Crystal & Space group & System & Theory & Theoretical smallest valence-to-conduction band gap at the same k-point [eV] \\
\hline
MgCd$_2$ZnS$_4$ & P3m1 & - & r2SCAN+D3(BJ) & 2.158 \\
PbCl$_2$ & - & sheet & HSE06@PBE & 4.681 \\